First-principles data

| crystal | space group | method | result |
|---|---|---|---|
| Cu₂Ga₅O₂N | Cc | PET-MAD, harmonic, on a structure that the potential relaxed and DFT didn't | lowest zone-center optical phonon frequency (MLIP, imaginary shown as negative) 17 cm-1; MLIP highest zone-center phonon frequency without the non-analytical correction 696 cm-1; MLIP-predicted frequency of the softest cell-doubling mode (negative for an unstable mode) -6 cm-1; maximum phonon frequency (machine-learning potential) 716 cm-1 |
| LaSc₂Ge₃ | P1̄ | PET-MAD, harmonic, on a structure that the potential relaxed and DFT didn't | lowest zone-center optical phonon frequency (MLIP, imaginary shown as negative) 62 cm-1; MLIP highest zone-center phonon frequency without the non-analytical correction 266 cm-1; MLIP-predicted frequency of the softest cell-doubling mode (negative for an unstable mode) 38 cm-1; largest imaginary phonon frequency from a machine-learning potential (given as negative, 0 if none) 0 cm-1; maximum phonon frequency (machine-learning potential) 266 cm-1; first moment of the normalised phonon DOS from a machine-learned potential 147 cm-1 |
| Yb₂MoN₄ | Pnma | PET-OMat, harmonic, on a structure that the potential relaxed and DFT didn't | lowest zone-center optical phonon frequency (MLIP, imaginary shown as negative) 69 cm-1; MLIP highest zone-center phonon frequency without the non-analytical correction 851 cm-1; MLIP-predicted frequency of the softest cell-doubling mode (negative for an unstable mode) 50 cm-1; largest imaginary phonon frequency from a machine-learning potential (given as negative, 0 if none) 0 cm-1; maximum phonon frequency (machine-learning potential) 860 cm-1; first moment of the normalised phonon DOS from a machine-learned potential 354 cm-1 |
| WMo₂N | C2/m | PET-MAD, harmonic, on a structure that the potential relaxed and DFT didn't | lowest zone-center optical phonon frequency (MLIP, imaginary shown as negative) 15 cm-1; MLIP highest zone-center phonon frequency without the non-analytical correction 584 cm-1; MLIP-predicted frequency of the softest cell-doubling mode (negative for an unstable mode) -243 cm-1; largest imaginary phonon frequency from a machine-learning potential (given as negative, 0 if none) -243 cm-1; maximum phonon frequency (machine-learning potential) 646 cm-1 |
| Ca2RuO5 | P212121 | PET-OMat, harmonic, on a structure that the potential relaxed and DFT didn't | lowest zone-center optical phonon frequency (MLIP, imaginary shown as negative) 65 cm-1; MLIP highest zone-center phonon frequency without the non-analytical correction 705 cm-1; MLIP-predicted frequency of the softest cell-doubling mode (negative for an unstable mode) -18 cm-1; largest imaginary phonon frequency from a machine-learning potential (given as negative, 0 if none) -18 cm-1; maximum phonon frequency (machine-learning potential) 707 cm-1 |
| Zr₂TiN₄ | Pnma | PET-MAD, harmonic, on a structure that the potential relaxed and DFT didn't | lowest zone-center optical phonon frequency (MLIP, imaginary shown as negative) 59 cm-1; MLIP highest zone-center phonon frequency without the non-analytical correction 730 cm-1; MLIP-predicted frequency of the softest cell-doubling mode (negative for an unstable mode) 44 cm-1; largest imaginary phonon frequency from a machine-learning potential (given as negative, 0 if none) 0 cm-1; maximum phonon frequency (machine-learning potential) 732 cm-1; first moment of the normalised phonon DOS from a machine-learned potential 387 cm-1 |
| PdSc₂O₄ | Cmce | PET-MAD, harmonic, on a structure that the potential relaxed and DFT didn't | lowest zone-center optical phonon frequency (MLIP, imaginary shown as negative) 97 cm-1; MLIP highest zone-center phonon frequency without the non-analytical correction 654 cm-1; MLIP-predicted frequency of the softest cell-doubling mode (negative for an unstable mode) 30 cm-1; largest imaginary phonon frequency from a machine-learning potential (given as negative, 0 if none) 0 cm-1; maximum phonon frequency (machine-learning potential) 687 cm-1; first moment of the normalised phonon DOS from a machine-learned potential 367 cm-1 |
| Sr₂Zn₂SiN₄ | C2/c | PET-MAD, harmonic, on a structure that the potential relaxed and DFT didn't | lowest zone-center optical phonon frequency (MLIP, imaginary shown as negative) 63 cm-1; MLIP highest zone-center phonon frequency without the non-analytical correction 887 cm-1; MLIP-predicted frequency of the softest cell-doubling mode (negative for an unstable mode) 42 cm-1; largest imaginary phonon frequency from a machine-learning potential (given as negative, 0 if none) 0 cm-1; maximum phonon frequency (machine-learning potential) 899 cm-1; first moment of the normalised phonon DOS from a machine-learned potential 340 cm-1 |